When an O atom (neighbours Ga at 1.92 Å (which has 3 O), In at 2.22 Å (6 O), In at 2.24 Å (5 O), In at 2.24 Å (5 O); 2.85 Å from the defect) at an O vacancy holding one H (charge 0; as H on metal; the missing O was bonded to 3 Ga; nearest metals Ga at 1.7 Å, Ga at 1.9 Å, Ga at 2.2 Å, Ga at 3.0 Å and Zn at 3.4 Å) in amorphous InGaZnO4 (cooled at 3 K/ps) is calculated with HSE06 on r2SCAN geometries (remark: not checked against measurements; a learned potential made the glass; this form is never the stable one in HSE06), the isotropic ¹⁷O hyperfine coupling is -34.8 MHz, the principal ¹⁷O hyperfine value (smallest in size) is -25.7 MHz, the principal ¹⁷O hyperfine value (middle in size) is -26.1 MHz and the principal ¹⁷O hyperfine value (largest in size) is -52.4 MHz.

We ran LAK on r2SCAN geometries on an O atom (neighbours Zn at 1.89 Å (which has 2 O), Zn at 2.00 Å (4 O), Zn at 2.02 Å (4 O), Zn at 2.04 Å (4 O); 3.28 Å from the defect) at an O vacancy holding one H (charge 0; as H on metal; the missing O was bonded to 4 Zn; nearest metals Zn at 1.9 Å, Zn at 2.0 Å, Zn at 2.1 Å, Zn at 2.4 Å and Zn at 3.6 Å) in amorphous Ga-Zn oxide (Ga:Zn = 1:5) (remark: not checked against measurements; a learned potential made the glass; this form is never the stable one in HSE06) and found that its isotropic ¹⁷O hyperfine coupling is -40.8 MHz, its principal ¹⁷O hyperfine value (smallest in size) is -31.3 MHz, its principal ¹⁷O hyperfine value (middle in size) is -31.6 MHz and its principal ¹⁷O hyperfine value (largest in size) is -59.6 MHz.

We ran r2SCAN meta-GGA on an O atom (neighbours Ga at 1.85 Å (which has 4 O), Ga at 1.87 Å (3 O), Zn at 2.15 Å (5 O); 3.6 Å from the defect) at an O vacancy holding one H (charge 0; as H on metal; the missing O was bonded to 2 Ga and 1 Zn; nearest metals Ga at 1.8 Å, Ga at 1.9 Å, Zn at 3.3 Å, Ga at 3.3 Å and Ga at 3.3 Å) in amorphous oxide of Ga and Zn in the atomic ratio 2:1 (remark: not checked against measurements; a learned potential made the glass; the structure isn't a minimum in HSE06; it may ionize in a larger cell; this form is never the stable one in HSE06) and found that its isotropic ¹⁷O hyperfine coupling is -67.0 MHz, its principal ¹⁷O hyperfine value (smallest in size) is -53.7 MHz, its principal ¹⁷O hyperfine value (middle in size) is -54.4 MHz and its principal ¹⁷O hyperfine value (largest in size) is -93.0 MHz.

When an O atom (neighbours Ga at 1.91 Å (which has 5 O), Ga at 1.98 Å (4 O), Ga at 1.99 Å (6 O), Zn at 2.31 Å (5 O); 2.92 Å from the defect) at an O vacancy holding one H (charge 0; as H on metal; the missing O was bonded to 2 Ga; nearest metals Ga at 1.7 Å, Ga at 2.1 Å, Ga at 2.7 Å, Zn at 2.8 Å and Zn at 3.1 Å) in amorphous In-Ga-Zn-O (In:Ga:Zn = 1:4:1) is calculated with r2SCAN meta-GGA (remark: not checked against measurements; a learned potential made the glass; it may ionize in a larger cell; this form is never the stable one in HSE06), the isotropic ¹⁷O hyperfine coupling is -50.4 MHz, the principal ¹⁷O hyperfine value (smallest in size) is -40.1 MHz, the principal ¹⁷O hyperfine value (middle in size) is -40.1 MHz and the principal ¹⁷O hyperfine value (largest in size) is -70.9 MHz.

We ran r2SCAN meta-GGA on an O atom (neighbours Zn at 1.97 Å (which has 4 O), In at 2.22 Å (4 O), In at 2.26 Å (5 O), In at 2.30 Å (5 O); 4.16 Å from the defect) at an O vacancy holding one H (charge 0; as H on metal; the missing O was bonded to 3 In; nearest metals In at 2.0 Å, In at 2.3 Å, Zn at 2.8 Å, In at 2.8 Å and Zn at 3.2 Å) in amorphous In-Zn oxide (In:Zn = 1:1) (remark: not checked against measurements; a learned potential made the glass; it may ionize in a larger cell; this form is never the stable one in HSE06) and found that its isotropic ¹⁷O hyperfine coupling is -100 MHz, its principal ¹⁷O hyperfine value (smallest in size) is -88.0 MHz, its principal ¹⁷O hyperfine value (middle in size) is -89.0 MHz and its principal ¹⁷O hyperfine value (largest in size) is -124 MHz.

When an O atom (neighbours Ga at 1.85 Å (which has 4 O), Ga at 1.89 Å (3 O), Ga at 1.97 Å (5 O); 2.77 Å from the defect) at an O vacancy holding one H (charge 0; as H on metal; the missing O was bonded to 3 Ga; nearest metals Ga at 1.6 Å, Ga at 2.0 Å, Ga at 2.1 Å, Zn at 3.2 Å and Zn at 3.3 Å) in amorphous oxide of Ga and Zn in the atomic ratio 1:1 is calculated with HSE06 on r2SCAN geometries (remark: not checked against measurements; a learned potential made the glass; it may ionize in a larger cell; this form is never the stable one in HSE06), the isotropic ¹⁷O hyperfine coupling is -75.0 MHz, the principal ¹⁷O hyperfine value (smallest in size) is -61.0 MHz, the principal ¹⁷O hyperfine value (middle in size) is -61.0 MHz and the principal ¹⁷O hyperfine value (largest in size) is -103 MHz.

We ran LAK on r2SCAN geometries on an O atom (neighbours Ga at 1.88 Å (which has 4 O), Zn at 2.01 Å (3 O), Zn at 2.06 Å (4 O), Zn at 2.10 Å (4 O); 2.31 Å from the defect) at an O vacancy holding one H (charge 0; as H on metal; the missing O was bonded to 2 Ga and 1 Zn; nearest metals Zn at 1.6 Å, Ga at 2.0 Å, Ga at 2.6 Å, Ga at 3.2 Å and Zn at 3.2 Å) in amorphous Ga-Zn oxide (Ga:Zn = 1:2) (remark: not checked against measurements; a learned potential made the glass; it may ionize in a larger cell; this form is never the stable one in HSE06) and found that its isotropic ¹⁷O hyperfine coupling is -71.5 MHz, its principal ¹⁷O hyperfine value (smallest in size) is -58.8 MHz, its principal ¹⁷O hyperfine value (middle in size) is -59.1 MHz and its principal ¹⁷O hyperfine value (largest in size) is -96.5 MHz.

We ran HSE06 on r2SCAN geometries on an O atom (neighbours Ga at 1.90 Å (which has 3 O), Ga at 1.90 Å (4 O), In at 2.18 Å (5 O), In at 2.53 Å (6 O); 3.23 Å from the defect) at an O vacancy with one H 3.4 Å away (charge 0; as H on metal; the missing O was bonded to 1 Ga and 3 Zn; the metals nearest to the vacant site are Zn at 1.7 Å, Ga at 1.8 Å, Zn at 2.0 Å, In at 3.2 Å and Ga at 3.5 Å) in amorphous In-Ga-Zn-O (In:Ga:Zn = 3:2:1) (remark: not checked against measurements; a learned potential made the glass; this form is never the stable one in HSE06) and found that its isotropic ¹⁷O hyperfine coupling is -35.5 MHz, its principal ¹⁷O hyperfine value (smallest in size) is -22.8 MHz, its principal ¹⁷O hyperfine value (middle in size) is -23.1 MHz and its principal ¹⁷O hyperfine value (largest in size) is -60.5 MHz.